monoclinic Pb3HgSSe3 (Cm, #8) by SG4 -> volume 27.6 Å^3/atom
monoclinic HgInAs (C2/m, #12), +2.4% uniaxial strain parallel to [001] by PBEsol -> volume 23.6 Å^3/atom